First-principles data

compound, space group, system, functional, density [g/cm³], mean distance to the nearest neighbour [Å], lattice constant a [Å], lattice constant b [Å], lattice constant c [Å], β of the conventional cell [°]
BaSrCu₆Si₂, "P2₁/m, monoclinic", 2 + 2 superlattice, r2SCAN meta-GGA, 6.025, 2.548, 4.865, 6.139, 12.22, 90.24
Mg₄Ag₆InHg, "P2/m, monoclinic", 1 + 1 superlattice, r2SCAN meta-GGA, 7.980, 2.838, 5.787, 4.672, 8.159, 90.69